DFT results

| Compound | System | Theory | Post-reaction bond distance R(As-O) of the newly formed bond [Å] | Post-reaction bond distance R(H-O) of the newly formed bond [Å] |
|---|---|---|---|---|
| α-cristobalite SiO2(101) with 4.9 single silanols per nm² | reaction O-As(NMe2)2* + H2O → O-As(NMe2)(OH)* + HNMe2 (co-reactant's ligand exchange; following O-H* + As(NMe2)3 → O-As(NMe2)2* + HNMe2; the grafted As is bonded to one O of the surface), 1.63 nm² cell | r²SCAN+rVV10 | 1.84 | 0.97 |